First-principles data

When Ta5W4Pt in P4/mmm is calculated with r2SCAN, the abs. cross section per particle volume (small sphere in water, 400–700 nm) is 13 μm²/μm³ and the abs. cross section per particle volume (small sphere in water, 700–1350 nm) is 3.8 μm²/μm³.
We ran r2SCAN+rVV10 on monoclinic La4SnPS2 in P2/m and found that its abs. cross section per particle volume (small sphere in water, 400–700 nm) is 15 μm²/μm³ and its abs. cross section per particle volume (small sphere in water, 700–1350 nm) is 9.2 μm²/μm³.
We ran r2SCAN on monoclinic CuPtSe3 in C2/m and found that its abs. cross section per particle volume (small sphere in water, 400–700 nm) is 13 μm²/μm³ and its abs. cross section per particle volume (small sphere in water, 700–1350 nm) is 4.7 μm²/μm³.
When orthorhombic Y2CoNiGe4 in Amm2 is calculated with r2SCAN, the abs. cross section per particle volume (small sphere in water, 400–700 nm) is 15 μm²/μm³ and the abs. cross section per particle volume (small sphere in water, 700–1350 nm) is 7.7 μm²/μm³.
We ran r2SCAN on orthorhombic Sr2Ni3P3 in Immm and found that its abs. cross section per particle volume (small sphere in water, 400–700 nm) is 23 μm²/μm³ and its abs. cross section per particle volume (small sphere in water, 700–1350 nm) is 7.9 μm²/μm³.
When monoclinic Sc5Ni2 in C2/c is calculated with r2SCAN, the abs. cross section per particle volume (small sphere in water, 400–700 nm) is 17 μm²/μm³ and the abs. cross section per particle volume (small sphere in water, 700–1350 nm) is 5.4 μm²/μm³.
We ran r2SCAN on tetragonal Pd6InBi in P4/mmm and found that its abs. cross section per particle volume (small sphere in water, 400–700 nm) is 12 μm²/μm³ and its abs. cross section per particle volume (small sphere in water, 700–1350 nm) is 2.9 μm²/μm³.
When hexagonal TiTaGaC in P-6m2 is calculated with r2SCAN, the abs. cross section per particle volume (small sphere in water, 400–700 nm) is 12 μm²/μm³ and the abs. cross section per particle volume (small sphere in water, 700–1350 nm) is 4.9 μm²/μm³.